Calculated properties

Compound	Symmetry	System	Functional	Remark	Result
Ag1 Au1 Mg6	#139	-	PBE+D4	-	electronic density of states near the Fermi level (within about 0.4 eV) 0.307 states/eV per atom
C6 Mo3 Nb1 W2	#156	+1.5% axial strain in the [11$\bar{2}$0] direction	revTPSS	-	electronic density of states near the Fermi level (within about 0.4 eV) 0.287 states/eV per atom
As2 In6 P1 Sb3	#8	ε$_{biax}$ = -0.5% in the (100) plane	PBE	-	electronic density of states near the Fermi level (within about 0.4 eV) 0.418 states/eV per atom; strain energy 0.485 meV/atom; average in-plane stress (tensile positive) -0.310 GPa
Au1 Co2 Cu3 Sn6	#149	under uniaxial strain of +3.6% in the [11$\bar{2}$0] direction, other dimensions fixed	PBE	-	electronic density of states near the Fermi level (within about 0.4 eV) 0.542 states/eV per atom
S2 Se2 Ta1 W1	#156	under biaxial strain of +1.5% in the (0001) plane, other dimensions fixed	r²SCAN+rVV10	-	electronic density of states near the Fermi level (within about 0.4 eV) 0.325 states/eV per atom
Hf1 Se8 Zr3	#166	[0001], [1$\bar{1}$00] shear strain component = +5.4%	r²SCAN+rVV10	-	electronic density of states near the Fermi level (within about 0.4 eV) 0.318 states/eV per atom
C1 N5 Nb5 Zr1	#99	-0.8% axial strain in the [001] direction	PBEsol	-	electronic density of states near the Fermi level (within about 0.4 eV) 0.447 states/eV per atom; axial stress under uniaxial loading (tensile positive) -4.773 GPa
NbWMo2S8	Pmm2	-3% uniaxial strain along [100], other dimensions held	GFN1-xTB (tight binding)	-	electronic density of states near the Fermi level (within about 0.4 eV) 0.282 states/eV per atom; strain energy 7.423 meV/atom; axial stress under uniaxial loading (tensile positive) -5.047 GPa
Hf2 Nb1 O8 W1	#8	-	PBE	doubtful	electronic density of states near the Fermi level (within about 0.4 eV) 0.220 states/eV per atom
W8SiCN6	Fmm2	-	PBEsol	-	electronic density of states near the Fermi level (within about 0.4 eV) 0.424 states/eV per atom
O4 Ti1 W1	#14	-1% axial strain in the [100] direction	PBEsol	-	electronic density of states near the Fermi level (within about 0.4 eV) 0.549 states/eV per atom
Mo1 Re1 S8 Sn2	#156	under biaxial strain of +3% in the (0001) plane, other dimensions fixed	PBE+D3(BJ)	-	electronic density of states near the Fermi level (within about 0.4 eV) 0.220 states/eV per atom; strain energy 25.40 meV/atom; average in-plane stress (tensile positive) 6.550 GPa
C1 Ge1 Si2	#8	-2.4% axial strain in the [100] direction	LDA	-	electronic density of states near the Fermi level (within about 0.4 eV) 0.128 states/eV per atom; strain energy 5.963 meV/atom; axial stress under uniaxial loading (tensile positive) -5.440 GPa
Cr1 Mn1 Os1 Zr1	#119	-	PBE	-	electronic density of states near the Fermi level (within about 0.4 eV) 1.222 states/eV per atom; largest local spin magnetic moment μ$_{spin}$ 1.685 Bohr magnetons
Mo1 Nb2 O8 W1	#47	-	PBE	-	electronic density of states near the Fermi level (within about 0.4 eV) 0.464 states/eV per atom
Br10 K3 O1 W2	#139	-	PBE	doubtful	electronic density of states near the Fermi level (within about 0.4 eV) 0.616 states/eV per atom
Hf1 Mn2 O9 Sr3	#99	-	LDA	-	electronic density of states near the Fermi level (within about 0.4 eV) 0.392 states/eV per atom; largest local spin magnetic moment μ$_{spin}$ 2.565 Bohr magnetons
TaV3O8	Cmmm	+0.8% biaxial strain in the (100) plane	PBEsol	doubtful: the average over energy may be far from the value at the Fermi level itself, and can even change the other way	electronic density of states near the Fermi level (within about 0.4 eV) 0.443 states/eV per atom; spin polarisation near the Fermi level 91.96 %
Cr1 Fe1 Ga2	#123	+2.4% axial strain in the [110] direction	WC	-	electronic density of states near the Fermi level (within about 0.4 eV) 0.749 states/eV per atom; largest local spin magnetic moment μ$_{spin}$ 3.025 Bohr magnetons
C3 Ge3 Si5 Sn1	#156	+1% axial strain in the [0001] direction	PBE	-	electronic density of states near the Fermi level (within about 0.4 eV) 0.137 states/eV per atom; strain energy 1.245 meV/atom; axial stress under uniaxial loading (tensile positive) 2.417 GPa
MgCo6Si6	P6/mmm	on the lattice of MgCo6Ge6	PBEsol	-	electronic density of states near the Fermi level (within about 0.4 eV) 0.646 states/eV per atom
Hf5 N7 Zr2	#12	at 3 gigapascals	LDA	-	electronic density of states near the Fermi level (within about 0.4 eV) 0.304 states/eV per atom
Cd1 O4 W1 Zn1	#26	-	PBE	doubtful	electronic density of states near the Fermi level (within about 0.4 eV) 0.399 states/eV per atom
VCo2NiSi2	Pmn21	at 6 GPa	PBEsol	-	electronic density of states near the Fermi level (within about 0.4 eV) 0.960 states/eV per atom